Calculated properties

amorphous InGaZnO4 of low density (5.53 g/cm³), O atom (bonded to 2 In and 1 Ga; 3.26 Å from the defect) at an O vacancy (charge +2; the missing O was bonded to 2 In, 1 Ga and 1 Zn; nearest metals Ga at 2.0 Å, Zn at 2.0 Å, In at 2.2 Å, In at 2.7 Å and In at 2.8 Å)
functional: r²SCAN
remark: not checked against measurements; a learned potential made the glass; without the cell's charged background, about 0.2 eV higher per unit of positive charge; with the core hole its sign may differ
O 1s binding energy shift in the initial-state approximation, relative to the O mean in the pristine film: 0.32 eV
initial-state O 1s core-level shift (CLS) from the same atom's binding energy in the pristine structure: 0.15 eV